Computed values

Ba3PBr3 in Pm-3m, temperature: 300 by PET-OMAD, anharmonic (SCPH), static frequency at 300 K (on a structure that the potential relaxed and DFT didn't) → static frequency of the lowest optical mode at Γ at 300 K by SCPH in a learned potential 28 cm⁻¹
Cs2NaBi in P63/mmc, temperature: 300 by PET-OMAD, anharmonic (SCPH), static frequency at 300 K (on a structure that the potential relaxed and DFT didn't) → static frequency of the lowest optical mode at Γ at 300 K by SCPH in a learned potential 25 cm⁻¹